Q: What does DD-r²SCANH with spin-orbit coupling give for Zn$_{2}$PI (I$\bar{4}$2d, #122)?
A: The theoretical band gap is 3.16 eV.

Task: estimate the HSE result for LaNb$_{3}$O$_{6}$ (P6$_{3}$22, #182).
Answer: theoretical least direct gap 2.33 eV, theoretical band gap with spin-orbit coupling 2.14 eV, density 6.34 g/cm³ and energy above competing phases -60 meV/atom

Q: What does r²SCAN give for gamma-Cu$_{3}$Sn (Fm$\bar{3}$m, #225)?
A: The magnetic moment is 0.00 μB/atom.

Q: What does r²SCAN give for zinc titanium nitride(210) (Pna2$_{1}$, #33) (remark: may be polar)?
A: The surface energy is 1.86 J/m2.

Task: estimate the GGA-PBEsol result for the (111) surface of PbIn8O8 (Fm-3m).
Answer: surface energy 0.47 J/m2

Task: estimate the HSE result for CsScTe2 (R-3m).
Answer: formation energy -1.43 eV/atom

Q: What does HSE give for Tl$_{4}$In$_{8}$Sn$_{3}$Te$_{19}$ (C2, #5)?
A: The theoretical least direct gap is 1.01 eV.

Task: estimate the r²SCAN result for LiCu2Sn (Fm-3m).
Answer: magnetic moment 0.00 μB/atom

Q: What does HSE06, without spin-orbit coupling give for Al$_{32}$O$_{47}$ (C2, #5) (wavelength: 193, thickness: 2000, diameter: 50, bias: 3, gap: HSE06, bands: hse06)?
A: The theoretical band gap in the photodiode is 5.33 eV.

Task: estimate the derived from AMSET without the carriers' screening of phonons (r²SCAN's bands fitted to HSE06's, with spin-orbit coupling), and from the phonons' Boltzmann equation (r²SCAN) result for Ca$_{3}$Al$_{2}$As$_{4}$ (C2/c, #15).
Answer: peak figure of merit with holes at 900 K for the lattice scaled from 300 K 0.41

Task: estimate the r²SCAN result for LiBiS$_{2}$ (P3m1, #156).
Answer: static dielectric constant 43.8

Task: estimate the rev-vdW-DF2 result for In$_{2}$Sb$_{2}$B$_{3}$N$_{3}$Te$_{6}$ (P3, #143).
Answer: magnetic moment 0.00 μB/atom

Task: estimate the r²SCAN result for Y$_{3}$RhO (Pnma, #62).
Answer: magnetic moment 0.00 μB/atom

Task: estimate the r²SCAN result for VRuIr6 (Pm-3m).
Answer: bulk modulus 352 GPa

Q: What does r²SCAN give for Be$_{2}$AlF$_{7}$ (C2, #5)?
A: The magnetic moment is 0.00 μB/atom.

Task: estimate the HSE result for NaMgCdAlTe$_{4}$ (I$\bar{4}$, #82).
Answer: formation energy -0.81 eV/atom

Q: What does r²SCAN+rVV10 give for MoAsSe$_{2}$ (P3, #143)?
A: The density is 5.95 g/cm³, the energy above competing phases is 35 meV/atom and the cohesive energy is 4.15 eV/atom.

Q: What does Boltzmann equation in r²SCAN give for stannic oxide (C2/m, #12) (temperature: 300)?
A: The mean lattice thermal conductivity at 300 K by the Boltzmann equation in r2SCAN is 26.16 W/(m K), the mean width of the phonons, as a share of their frequency, in r2SCAN at 300 K is 0.7 % and the share of the lattice thermal conductivity that is tunnelling between modes at 300 K by the Boltzmann equation in r2SCAN is 2.00 %.
Experiment gives SnO2 (P42/mnm) a thermal conductivity of 30.3 W/(m K) (ceramic, 311 K, 98% SnO2, bulk density 6.62 g/cm3).

Q: What does r²SCAN give for zirconium orthogermanate (I4$_{1}$/a, #88)?
A: The formation energy is -2.80 eV/atom.

Q: What does Boltzmann equation in r²SCAN give for Tl$_{4}$CdZn$_{5}$Te$_{8}$ (C2, #5) (temperature: 300)?
A: The mean lattice thermal conductivity at 300 K by the Boltzmann equation in r2SCAN is 0.44 W/(m K), the lattice thermal conductivity in its worst direction at 300 K by the Boltzmann equation in r2SCAN is 0.41 W/(m K), the ratio of the best direction's lattice thermal conductivity to the worst's at 300 K by the Boltzmann equation in r2SCAN is 1.24, the mean width of the phonons, as a share of their frequency, in r2SCAN at 300 K is 5.3 % and the share of the lattice thermal conductivity that is tunnelling between modes in r2SCAN at 300 K is 33 %.

Q: What does r²SCAN give for LiZr3TaN6 (Fdd2)?
A: The magnetic moment is 0.00 μB/atom.

Task: estimate the r²SCAN+rVV10 result for La$_{3}$Au$_{3}$Sb$_{4}$ (I$\bar{4}$3d, #220).
Answer: shear modulus 43 GPa and Young's modulus 109 GPa

Task: estimate the r²SCAN+rVV10 result for CdBe$_{4}$Te$_{5}$ (I$\bar{4}$m2, #119).
Answer: density 5.28 g/cm³, energy above competing phases 34 meV/atom and cohesive energy 3.36 eV/atom

Task: estimate the Boltzmann equation in PET-MAD, on a structure that the potential relaxed and DFT didn't result for Cs$_{4}$Mg$_{3}$F$_{10}$ (Cmce, #64) (temperature: 300).
Answer: share of the lattice thermal conductivity that is tunnelling between modes at 300 K by the Boltzmann equation in a learned potential 34.72 %, share of the heat-carrying phonons' scattering that is by four-phonon collisions at 300 K by the Boltzmann equation in a learned potential 11.4 %, free path beyond which half of the heat is carried at 300 K by the Boltzmann equation in a learned potential 7.3 nm, lattice thermal conductivity along a at 300 K by the Boltzmann equation in a learned potential 1.00 W/(m K), lattice thermal conductivity along b at 300 K by the Boltzmann equation in a learned potential 0.63 W/(m K) and lattice thermal conductivity along c at 300 K by the Boltzmann equation in a learned potential 1.21 W/(m K)

Task: estimate the r²SCAN+rVV10 result for CoFeO2(OH)2 (C2/m).
Answer: volume 8.3 Å³/atom

Q: What does r²SCAN give for lithium scandium oxide(001) (I4$_{1}$/amd, #141)?
A: The surface energy is 0.97 J/m2.

Task: estimate the r²SCAN+rVV10 result for TiNb$_{3}$Te$_{3}$I$_{5}$ (Cm, #8).
Answer: largest atomic moment 1.06 μB, magnetisation 0.00 T and lead of parallel spins over the best other order -31 meV per magnetic atom

Task: estimate the r²SCAN+rVV10 result for SnBi$_{3}$As$_{6}$ (R3m, #160).
Answer: plasma frequency along a 2.85 eV, plasma frequency along b 2.85 eV, plasma frequency along c 2.55 eV and highest plasma frequency of any direction 2.85 eV

Task: estimate the HSE result for GeSiTe3 (R-3).
Answer: theoretical least direct gap 1.89 eV

Task: estimate the GGA-PBEsol result for Sc$_{2}$Ti$_{2}$PN$_{3}$ (P6$_{3}$/mmc, #194).
Answer: formation energy -1.80 eV/atom

Q: What does DD-r²SCANH with spin-orbit coupling give for TaO(PO4) (P4/n)?
A: The excess of the least direct gap over the band gap by DD-r2SCANH is 0.52 eV.

Q: What does Boltzmann equation in PET-MAD, on a structure that the potential relaxed and DFT didn't give for SrHfV$_{2}$O$_{8}$ (P2$_{1}$/c, #14) (temperature: 300)?
A: The share of the lattice thermal conductivity that is tunnelling between modes at 300 K by the Boltzmann equation in a learned potential is 26.50 %, the share of the heat-carrying phonons' scattering that is by four-phonon collisions at 300 K by the Boltzmann equation in a learned potential is 2.0 %, the free path beyond which half of the heat is carried at 300 K by the Boltzmann equation in a learned potential is 12.9 nm, the lattice thermal conductivity along a at 300 K by the Boltzmann equation in a learned potential is 2.44 W/(m K), the lattice thermal conductivity along b at 300 K by the Boltzmann equation in a learned potential is 1.68 W/(m K) and the lattice thermal conductivity along c at 300 K by the Boltzmann equation in a learned potential is 2.60 W/(m K).